First-principles data

(11-20) PtNi surface in P3m1, 8.0 Å thick / PBEsol / magnetic moment: 0.6 Bohr magnetons per atom
Al3Fe8 in R-3m / r2SCAN / magnetic moment: 1.7 Bohr magnetons per atom
(100) MnMgGe surface in P4/nmm, 7.7 Å thick / r2SCAN+rVV10 / magnetic moment: 1.1 Bohr magnetons per atom
MnY2S4 in Fd-3m / PBEsol / magnetic moment: 0.7 Bohr magnetons per atom
Al6CrTi in P4/mmm / PBEsol / magnetic moment: 0.2 Bohr magnetons per atom
(101) ZnPt3V2 surface in P4/mmm, 10.6 Å thick / PBEsol / magnetic moment: 0.1 Bohr magnetons per atom
MoZrTi2Te8 in P2/m / HSE06 (remark: not the ground state) / magnetic moment: 0.2 Bohr magnetons per atom
(100) Cu2RhFe surface in I-4m2, 7.3 Å thick / HSE06 / magnetic moment: 1.0 Bohr magnetons per atom
TaCo2Ga in Fm-3m / PBEsol / magnetic moment: 0.5 Bohr magnetons per atom
Ca3CrN3 in Cmcm, (001) surface, 12.5 Å film / HSE06 (remark: doubtful) / magnetic moment: 0.1 Bohr magnetons per atom
HfCrRuAl in F-43m / AM05 / magnetic moment: 0.7 Bohr magnetons per atom
Ni2TbB2C in I4/mmm / HSE06 / magnetic moment: 1.1 Bohr magnetons per atom